At the r²SCAN level, CsMg$_{4}$SbAs$_{2}$ (space group P4/mmm) shows a r2SCAN band gap without spin-orbit coupling of 1.33 eV.
According to r²SCAN, Y3Rh4Ga2 (space group C2/m) has a spectral reflectance R(λ) at 450 nm of 51 %, a spectral reflectance R(λ) at 550 nm of 53 %, a spectral reflectance R(λ) at 633 nm of 55 % and a spectral reflectance R(λ) at 650 nm of 56 %.
At the r²SCAN level, Ca$_{3}$Rh$_{2}$Pt$_{2}$Ge$_{4}$ (space group Immm) shows an average partial charge on calcium by Bader partitioning of 1.45 e, an average partial charge on rhodium by Bader partitioning of -0.63 e, an average partial charge on platinum by Bader partitioning of -1.34 e and an average partial charge on germanium by Bader partitioning of -0.10 e.
At the r2SCAN shifted to the HSE06 gap level, Na4HoSc3Se8 (space group R-3m) shows a long-wavelength index of refraction of 2.45, an optical permittivity ε$_{opt}$ of 6.02, a refractive index at 589 nm of 2.67, a birefringence in the long-wavelength limit of 0.185, a Δn(589 nm) of 0.283 and a direct absorption onset at α = 1 μm⁻¹ of 3.01 eV.
At the r²SCAN level, Ti$_{2}$NbNi$_{2}$ (space group P4/mbm) shows a net magnetic moment μ of 0.16 Bohr magnetons per atom.
According to r2SCAN+U, K$_{3}$FeO$_{4}$ (space group Pnma) has a pressure coefficient of the band gap dE_g/dP of 2.7 meV/GPa, a calculated dE_g/d ln V of -0.10 eV, a calculated direct band gap deformation potential ∂E$_{g}$,dir/∂ln V of -0.10 eV, a logarithmic derivative of the magnetic moment with respect to volume of 0.12 and a bulk modulus of elasticity of 38.3 GPa.
According to r2SCAN+rVV10, Y$_{10}$Bi$_{3}$Sb$_{3}$ (space group P-62m) has a DOS(E$_{F}$) (with SOC) of 0.59 per eV per atom.
According to r²SCAN, TlBS$_{3}$ (space group P2$_{1}$/c) has a bulk modulus of 22 GPa.
According to r²SCAN, RbTaB$_{2}$O$_{6}$ (space group Pmn2$_{1}$) has a hole effective mass along c of 1.8 mₑ, a hole effective mass along a of 2.9 mₑ and an effective hole mass parallel to b of 3.4 mₑ.
At the r2SCAN+rVV10 level, Y7IrSe5 (space group Cmc21) shows a net magnetization of 0.015 T and a spin polarization P at the Fermi energy of 2 %.
According to r²SCAN, SrGd$_{2}$O$_{4}$ (space group Fd-3m) has an electron density-of-states effective mass of 0.47 mₑ, a N$_{C}$ (300 K) of 8e+18 cm^-3, an energy of the next same-spin conduction band above the lowest conduction band of 0.35 eV, a valence-band hole effective mass of 1.5 mₑ, a hole DOS effective mass of 2.0 mₑ and a N$_{V}$ (300 K) of 6.9e+19 cm^-3.
At the r2SCAN+U level, NaTi$_{2}$O$_{4}$ (space group Pnma) shows an absorption cross section per unit volume of a small sphere in water from 400 to 700 nm of 1.7 μm²/μm³ and an absorption cross section per unit volume of a small sphere in water from 700 to 1350 nm of 7.3 μm²/μm³.